Calculated properties

At the LDA level, wurtzite AlN with Ca on 8.33% of the cation sites and Ti on 8.33% of the cation sites ((0001) film at +2% biaxial strain, one quasi-random Al40Ca4Ti4N48 cell, lowest unconstrained path found for polarization reversal in 48 formula units) (remark: not checked against measurements) shows a ferroelectric switching barrier of 64.6 meV per formula unit.
According to HSE06 on r2SCAN+rVV10 geometries, polar Pca2₁ HfO2 containing Gd on 6.25% of cation sites together with compensating O-site vacancies on 1.56% of O sites ((001) film with ε_xx = ε_yy = +1% in the film plane, one Hf30Gd2O63 SQS supercell, homogeneous reversal via space group Pbcm, O atoms traversing the cation planes) (remark: not checked against measurements) has a ferroelectric switching barrier of 193.6 meV per formula unit.
According to HSE06 on r2SCAN+rVV10 geometries, wurtzite AlN containing 4.17 at.% neodymium relative to total cations (0 GPa, one Al46Nd2N48 quasirandom supercell, spatially uniform +P to −P switching through P6_3/mmc) (remark: not checked against measurements) has a ferroelectric switching barrier of 247.6 meV per formula unit.
According to r2SCAN, polar Pca2₁ HfO2 containing Er on 6.25% of cation sites together with compensating O-site vacancies on 1.56% of O sites ((001) film with ε_xx = ε_yy = -2% in the film plane, one Hf30Er2O63 SQS supercell, homogeneous reversal via space group Pbcm, O atoms traversing the cation planes) (remark: not checked against measurements) has a ferroelectric switching barrier of 156.1 meV per formula unit, an energy of the switched state referenced to the as-built state, dopants staying on the same sites of 2.5 meV per formula unit and a P_sp (half the switching charge along c) of 67.4 μC/cm².
According to PBEsol, polar orthorhombic (Pca21) HfO2 with La on 9.38% of the cation sites and V on 9.38% of the cation sites (stress-free, one quasi-random Hf26La3V3O64 cell, uniform polarization reversal with the polar and spacer layers swapping roles) (remark: not checked against measurements; the polar phase is strongly distorted) has a ferroelectric switching barrier of 44.0 meV per formula unit, an energy of the switched state referenced to the as-built state, dopants staying on the same sites of 12.7 meV per formula unit and a P_sp (half the switching charge along c) of 42.3 μC/cm².
According to PBEsol, polar orthorhombic (Pca21) Hf0.5Zr0.5O2 with N on 3.12% of the anion sites and compensating vacancies on 1.56% of the O sites ((001) film, 0% biaxial strain, Hf16Zr16O61N2 SQS cell, homogeneous polarization switching via the tetragonal phase) (remark: not checked against measurements; the tetragonal structure is distorted) has a ferroelectric switching barrier of 51.8 meV per formula unit, an energy of the switched state referenced to the as-built state, dopants staying on the same sites of 10.9 meV per formula unit and a P_sp (half the switching charge along c) of 50.2 μC/cm².
At the HSE06 on r2SCAN+rVV10 geometries level, cation-codoped polar orthorhombic Hf0.5Zr0.5O2 containing Ba (3.12% of cation sites) and Ta (6.25% of cation sites) (fully relaxed, one Zr15Hf14Ta2BaO64 SQS, lowest unconstrained polarization switching pathway found for 32 f.u.) (remark: not checked against measurements; the saddle is unconfirmed) shows a ferroelectric switching barrier of 32.8 meV per formula unit.
According to LDA, cation–anion codoped Pca2₁ ZrO2 (Y on 3.12% of cation sites, Cl on 1.56% of anion sites) (zero stress, single Zr31YO63Cl SQS, homogeneous polarization switching via the tetragonal phase) (remark: not checked against measurements) has a ferroelectric switching barrier of 45.2 meV per formula unit, an energy of the switched state referenced to the as-built state, dopants staying on the same sites of 5.6 meV per formula unit and a P_sp (half the switching charge along c) of 55.3 μC/cm².
At the PBEsol level, cation-codoped polar orthorhombic HfO2 containing Al (3.12% of cation sites) and P (3.12% of cation sites) (zero external stress, one special quasi-random Hf30AlPO64 cell, domain-wall-free switching with interchange of the spacer and polar layers) (remark: not checked against measurements; a more distorted form of the stress-free polar phase is lower; another path to the same state is lower) shows a ferroelectric switching barrier of 60.7 meV per formula unit.
According to PBEsol, polar Pca2₁ Hf0.5Zr0.5O2 containing Gd on 12.5% of cation sites together with compensating O-site vacancies on 3.12% of O sites ((001) film with ε_xx = ε_yy = +2% in the film plane, one Hf14Zr14Gd4O62 SQS supercell, homogeneous reversal via space group Pbcm, O atoms traversing the cation planes) (remark: not checked against measurements) has a ferroelectric switching barrier of 166.2 meV per formula unit, an energy of the switched state referenced to the as-built state, dopants staying on the same sites of 24.7 meV per formula unit and a P_sp (half the switching charge along c) of 69.4 μC/cm².
According to r2SCAN, polar orthorhombic (Pca21) HfO2 with Y on 6.25% of the cation sites and V on 6.25% of the cation sites (stress-free, one quasi-random Hf28Y2V2O64 cell, uniform polarization reversal with oxygen crossing the cation planes, through Pbcm) (remark: not checked against measurements) has a ferroelectric switching barrier of 150.8 meV per formula unit, an energy of the switched state referenced to the as-built state, dopants staying on the same sites of 6.4 meV per formula unit and a P_sp (half the switching charge along c) of 80.3 μC/cm².
According to HSE06 on r2SCAN+rVV10 geometries, Zn/Si co-substituted wurtzite AlN with cation-site fractions of 16.7% Zn and 16.7% Si ((0001) film with ε_xx = ε_yy = -3% in the film plane, one Al32Zn8Si8N48 SQS supercell, all dipoles reversed together via the layered hexagonal structure) (remark: not checked against measurements) has a ferroelectric switching barrier of 687.3 meV per formula unit.
According to PBEsol, As-doped wurtzite Al0.75Sc0.25N (4.17% anion substitution) (fully relaxed, one Al36Sc12N46As2 SQS, lowest unconstrained polarization switching pathway found for 48 f.u.) (remark: not checked against measurements) has a ferroelectric switching barrier of 76.5 meV per formula unit.
At the r2SCAN+rVV10 level, polar orthorhombic ZrO2 (space group Pca2₁) (biaxial strain -2% in the (101) film plane, domain-wall-free switching along the path that swaps polar and spacer layers) (remark: not checked against measurements) shows a ferroelectric switching barrier of 44.0 meV per formula unit, a P_sp (half the switching charge along c) of 58.5 μC/cm² and a projection of the spontaneous electric polarisation onto the film normal of 43.0 μC/cm².
At the r2SCAN level, Se-substituted polar orthorhombic Hf0.5Zr0.5O2 (Pca2_1) with Se on 6.25% of the anion sites (zero stress, single Hf16Zr16O60Se4 SQS, homogeneous polarization switching via Pbcm, O ions crossing the cation planes) (remark: not checked against measurements) shows a ferroelectric switching barrier of 60.6 meV per formula unit, an energy of the switched state referenced to the as-built state, dopants staying on the same sites of 9.9 meV per formula unit and a P_sp (half the switching charge along c) of 53.2 μC/cm².
According to LDA, polar Pca2₁ Hf0.5Zr0.5O2 containing Mg on 6.25% of cation sites together with compensating O-site vacancies on 3.12% of O sites ((111) thin film, 0% epitaxial strain, one Hf15Zr15Mg2O62 SQS supercell, lowest unconstrained path found for ferroelectric switching of 32 f.u.) (remark: not checked against measurements) has a ferroelectric switching barrier of 20.7 meV per formula unit.
At the r2SCAN+rVV10 level, cation–anion codoped Pca2₁ HfO2 (Gd on 6.25% of cation sites, F on 3.12% of anion sites) (zero stress, single Hf30Gd2O62F2 SQS, homogeneous polarization switching via the tetragonal phase) (remark: not checked against measurements; the tetragonal structure is distorted) shows a ferroelectric switching barrier of 73.8 meV per formula unit, an energy of the switched state referenced to the as-built state, dopants staying on the same sites of 6.3 meV per formula unit and a P_sp (half the switching charge along c) of 50.0 μC/cm².
At the r2SCAN+rVV10 level, polar Pca2₁ Hf0.25Zr0.75O2 containing Gd on 6.25% of cation sites together with compensating O-site vacancies on 1.56% of O sites (zero stress, single Zr23Hf7Gd2O63 SQS, homogeneous polarization switching via the tetragonal phase) (remark: not checked against measurements) shows a ferroelectric switching barrier of 39.5 meV per formula unit, an energy of the switched state referenced to the as-built state, dopants staying on the same sites of 20.2 meV per formula unit and a P_sp (half the switching charge along c) of 48.3 μC/cm².
At the LDA level, wurtzite-structure ZnO with 8.33% cation-site occupancy by gallium and 4.17% charge-compensating metal-site vacancies (fully relaxed, one Zn42Ga4O48 SQS, lowest unconstrained polarization switching pathway found for 48 f.u.) (remark: not checked against measurements) shows a ferroelectric switching barrier of 50.2 meV per formula unit.
At the LDA level, polar Pca2₁ ZrO2 containing Lu on 6.25% of cation sites together with compensating O-site vacancies on 1.56% of O sites (biaxially strained (-2%) (111) film, single Zr30Lu2O63 SQS, coherent polarization reversal by exchange of the polar and nonpolar spacer layers) (remark: not checked against measurements) shows a ferroelectric switching barrier of 31.0 meV per formula unit, an energy of the switched state referenced to the as-built state, dopants staying on the same sites of 19.0 meV per formula unit and a P_sp (half the switching charge along c) of 55.3 μC/cm².
According to r2SCAN+rVV10, polar orthorhombic (Pca21) ZrO2 with Ga on 6.25% of the cation sites and compensating vacancies on 1.56% of the O sites ((001) film at 0% biaxial strain, one quasi-random Zr30Ga2O63 cell, uniform polarization reversal with the polar and spacer layers swapping roles) (remark: not checked against measurements) has a ferroelectric switching barrier of 26.0 meV per formula unit, an energy of the switched state referenced to the as-built state, dopants staying on the same sites of 21.2 meV per formula unit and a P_sp (half the switching charge along c) of 41.7 μC/cm².
At the LDA level, polar Pca2₁ Hf0.5Zr0.5O2 containing Er on 6.25% of cation sites together with compensating O-site vacancies on 1.56% of O sites ((001) thin film, -2% epitaxial strain, one Hf15Zr15Er2O63 SQS supercell, lowest unconstrained path found for ferroelectric switching of 32 f.u.) (remark: not checked against measurements; the path passes a structure below both polar states) shows a ferroelectric switching barrier of 30.9 meV per formula unit.
According to LDA, Zn/Hf co-substituted wurtzite AlN with cation-site fractions of 8.33% Zn and 8.33% Hf ((0001) thin film, +3% epitaxial strain, one Al40Zn4Hf4N48 SQS supercell, lowest unconstrained path found for ferroelectric switching of 48 f.u.) (remark: not checked against measurements) has a ferroelectric switching barrier of 66.9 meV per formula unit.
According to HSE06 on r2SCAN+rVV10 geometries, polar Pca2₁ HfO2 containing Ca on 6.25% of cation sites together with compensating O-site vacancies on 3.12% of O sites ((111) film with ε_xx = ε_yy = 0% in the film plane, one Hf30Ca2O62 SQS supercell, homogeneous reversal via space group Pbcm, O atoms traversing the cation planes) (remark: not checked against measurements) has a ferroelectric switching barrier of 178.0 meV per formula unit.
According to r2SCAN, cation-codoped polar orthorhombic Hf0.5Zr0.5O2 containing Y (6.25% of cation sites) and Ta (6.25% of cation sites) ((001) film with ε_xx = ε_yy = +2% in the film plane, one Hf14Zr14Y2Ta2O64 SQS supercell, homogeneous reversal via space group Pbcm, O atoms traversing the cation planes) (remark: not checked against measurements) has a ferroelectric switching barrier of 172.7 meV per formula unit, an energy of the switched state referenced to the as-built state, dopants staying on the same sites of 0.6 meV per formula unit and a P_sp (half the switching charge along c) of 73.7 μC/cm².
According to PBEsol, polar Pca2₁ ZrO2 containing Er on 6.25% of cation sites together with compensating O-site vacancies on 1.56% of O sites ((001) film, 0% biaxial strain, Zr30Er2O63 SQS cell, homogeneous polarization switching via the tetragonal phase) (remark: not checked against measurements) has a ferroelectric switching barrier of 31.4 meV per formula unit, an energy of the switched state referenced to the as-built state, dopants staying on the same sites of 11.7 meV per formula unit and a P_sp (half the switching charge along c) of 49.1 μC/cm².
At the LDA level, cation-codoped polar orthorhombic HfO2 containing Ca (3.12% of cation sites) and W (3.12% of cation sites) (zero external stress, one special quasi-random Hf30CaWO64 cell, domain-wall-free switching with interchange of the spacer and polar layers) (remark: not checked against measurements; the band's highest image may be no saddle; another path to the same state is lower) shows a ferroelectric switching barrier of 116.0 meV per formula unit.
According to LDA, polar orthorhombic ZrO2 (No. 29) with Al on 6.25% of cation sites, filling adjacent cation planes perpendicular to the b axis one after another, and compensating vacancies on 1.56% of O sites (unclamped Zr30Al2O63 supercell, homogeneous polarization inversion via centrosymmetric Pbcm, O shifting across the cation planes) (remark: not checked against measurements) has a ferroelectric switching barrier of 143.6 meV per formula unit, an energy of the switched state referenced to the as-built state, dopants staying on the same sites of 0.1 meV per formula unit and a P_sp (half the switching charge along c) of 73.9 μC/cm².
According to r2SCAN+rVV10, polar orthorhombic (Pca21) Hf0.5Zr0.5O2 ((101) film at +2% biaxial strain, one quasi-random Hf16Zr16O64 cell, uniform polarization reversal with oxygen crossing the cation planes, through Pbcm) (remark: not checked against measurements) has a ferroelectric switching barrier of 180.9 meV per formula unit, a P_sp (half the switching charge along c) of 70.5 μC/cm² and a projection of the spontaneous electric polarisation onto the film normal of 49.8 μC/cm².
According to r2SCAN, polar orthorhombic (Pca2_1) Hf0.5Zr0.5O2, Sr on 3.12% of cation sites, compensating O vacancies on 1.56% of O sites, uncompensated O vacancies on 1.56% of O sites (zero stress, single Zr16Hf15SrO62 SQS, homogeneous polarization switching via Pbcm, O ions crossing the cation planes) (remark: not checked against measurements) has a ferroelectric switching barrier of 155.3 meV per formula unit, an energy of the switched state referenced to the as-built state, dopants staying on the same sites of 7.2 meV per formula unit and a P_sp (half the switching charge along c) of 67.1 μC/cm².
At the HSE06 on r2SCAN+rVV10 geometries level, polar o-HfO2 with 12.5% of the cations replaced by Ti ((001) film with ε_xx = ε_yy = 0% in the film plane, one Hf28Ti4O64 SQS supercell, homogeneous reversal via space group Pbcm, O atoms traversing the cation planes) (remark: not checked against measurements) shows a ferroelectric switching barrier of 163.6 meV per formula unit.
At the r2SCAN level, wurtzite ZnO with Li on 16.7% of the cation sites and Sc on 16.7% of the cation sites (stress-free, one quasi-random Zn32Li8Sc8O48 cell, uniform polarization reversal through the layered hexagonal structure) (remark: not checked against measurements) shows a ferroelectric switching barrier of 28.5 meV per formula unit, an energy of the switched state referenced to the as-built state, dopants staying on the same sites of 3.3 meV per formula unit and a P_sp (half the switching charge along c) of 67.0 μC/cm².